DFT results

We ran r²SCAN on GaCu4Pd5 in P4/mmm and found that its bulk modulus is 173 GPa.

We ran r²SCAN on Al4Ni2ScLa in Amm2 and found that its bulk modulus is 84 GPa.

We ran r²SCAN on AuPdV in I4mm and found that its bulk modulus is 155 GPa.

We ran r²SCAN on KC2O2N5 in P-1 and found that its bulk modulus is 18 GPa.

We ran r²SCAN on Pd4Sc4Y5 in I4/m and found that its bulk modulus is 67 GPa.

When Au2HfCa in P4/mmm is calculated with r²SCAN, the bulk modulus is 92 GPa.

We ran r2SCAN+U on Ta4Mn11O21 in P-3c1 and found that its bulk modulus is 154 GPa.

When ZnN2O6 in R3 is calculated with r2SCAN+rVV10, the bulk modulus is 40 GPa.

We ran r²SCAN on Ga5PdU in P4/mmm and found that its bulk modulus is 99 GPa.

When PtRhW2 in Pmm2 is calculated with r²SCAN, the bulk modulus is 320 GPa.

When AlPt6Y in P4/mmm is calculated with r²SCAN, the bulk modulus is 211 GPa.

When Pt8Y3Ca in P3m1 is calculated with r²SCAN, the bulk modulus is 168 GPa.